DFT results

BPSG oxide with atomic ratios B/Si = 3/14 and P/Si = 2/14 (simulation cell Si₂₈B₆P₄O₇₅), reaction P-O + HBr → P-Br + H-O of one molecule with one P-O bond, activated complex at one representative 1.56 Å bond, target P linked to 4 O, leaving-group O linked to 1 P and 1 Si at 138° to that bond
functional: r2SCAN+rVV10
remark: the glass is a bond-switching model
partial charge of the attacked phosphorus from Bader analysis: 3.37 e
Bader effective charge of the departing O atom: -1.45 e
Bader charge of the bromine from the molecule: -0.48 e
net Bader charge on the transferring H: 0.65 e

AlNi [Pm3̄m], random substitution of aluminum by germanium, 11.8 defects per 100 lattice sites, i.e. 24% of the Al sublattice, static lattice, directionally averaged
functional: LDA + Kubo-Greenwood on PBEsol geometries
ρ_res: 6.9 μΩ-cm
residual electrical resistivity normalized by defect concentration: 0.59 μΩ cm per % of sites